First-principles data

Compound & Space group & Case & Functional & Energy above hull after full Li removal [meV atom⁻¹] \\
\hline
Li2Fe2(SO4)2F3 & P1 & element: Li & r²SCAN+U & 114 \\
LiMgFeF6 & P42nm & element: Li & r²SCAN+U & 44 \\
LiNiAsO4 & Imma & element: Li & r²SCAN+U & 182 \\
Li4Fe5(PO4)6 & P-1 & element: Li & r2SCAN meta-GGA & 88 \\
LiFeO(SO4) & Pnma & element: Li & r²SCAN+U & 173 \\
lithium calcium iron fluoride LiCaFeF6 & P4_2/m & element: Li & r2SCAN meta-GGA & 27 \\
LiCoP3O9 & P1 & element: Li & r²SCAN+U & 70 \\
LiNiPO4 & Imma & element: Li & r²SCAN+U & 190 \\
LiMn2AsO6 & P1 & element: Li & r²SCAN+U & 91 \\
LiCrGeO4 & Imma & element: Li & r2SCAN meta-GGA & 241 \\
LiFe(AsO4)F & P-1 & element: Li & r²SCAN+U & 145 \\
LiMnGe2O6 & C2/c & element: Li & r²SCAN+U & 122 \\
LiFeVO4F & P-1 & element: Li & r²SCAN+U & 153 \\
lithium nickel rhodium oxide LiNi2RhO6 & C2/m & element: Li & r2SCAN meta-GGA & 114 \\
LiNiSi2O6 & C2/c & element: Li & r²SCAN+U & 233 \\
LiFeSi2O6 pyroxene & C2/c & element: Li & r²SCAN+U & 153 \\